DFT results

crystal, symmetry, system, functional, remark, result, lab value
HfZrO4, I41/a, "neutral Hf vacancy (V_Hf), 24-site supercell, all Δμ = 0 relative to the elemental phases", vdW-DF-cx, doubtful: it includes the strain energy of another functional's geometry, formation energy E_f 17.41 eV, -
stishovite (SiO2), P42/mnm, "(001) surface, 6.7 Å slab", revPBE, doubtful: it includes the strain energy of another functional's geometry, surface energy γ 2.46 J m-2, SiO2 (phase not stated): mean surface energy = 0.287 J/m²
Li18Si7Ge, P3m1, -, DFT (r2SCAN), doubtful: it includes the strain energy of another functional's geometry, E_form -0.27 eV atom⁻¹, -
BiSbTe3, P2/m, -, hybrid DFT (HSE06), -, computed Eg 0.32 eV, -
CuAu-type NiPt, -, "(110) surface, 5.7 Å slab", EAM (force field), -, surface energy γ 2.48 J m-2, -
CuBiOTe, P4/nmm, "(100) surface, 8.0 Å film", DFT (PBEsol), -, mean nearest-neighbour (NN) spacing 2.329 Å; z_max − z_min of the slab's atomic positions 6.167 Å; separation of the closest pair of atoms 2.117 Å, -
MnFe5, P2/m, "(100) surface, 4.8 Å slab", DFT (PBEsol), -, density of states within about 0.2 eV of the Fermi energy 1.039 states/eV per atom; spin polarization near the Fermi level -10.72 %; largest atomic spin magnetic moment 2.633 μ_B, -
TiS2, -, nanosheet, hybrid DFT (HSE06), -, computed maximum gap around the Fermi energy 0.496 eV; computed gap between the highest occupied and lowest unoccupied levels 0.496 eV, -